{"formula": "defect chalcopyrite Al2CdTe4", "xc": "DD-r2SCANH with spin-orbit coupling", "calculated band gap [eV]": 2.6}
{"formula": "monoclinic barium tin oxide (BaSnO2)", "sg": "P21/c", "xc": "HSE06 hybrid DFT", "calculated band gap [eV]": 2.2}